Crystal, Case, Functional, Remark, ¹¹⁵In quadrupole coupling C_Q (eQV_zz/h) [MHz], Electric field gradient asymmetry parameter
non-crystalline In-Ga oxide of metal composition In:Ga = 2:1, "In atom (bonded to 5 O; 2.92 Å from the defect) at interstitial H (charge -1; as H on metal; nearest metals Ga at 1.6 Å, In at 2.3 Å, In at 2.9 Å, In at 3.5 Å and In at 3.6 Å)", DFT-r2SCAN, "such values missed their lab check, which had only other elements; a learned potential made the glass; usually not the lowest form at this charge; includes a lasting rearrangement of the glass", -212, 0.78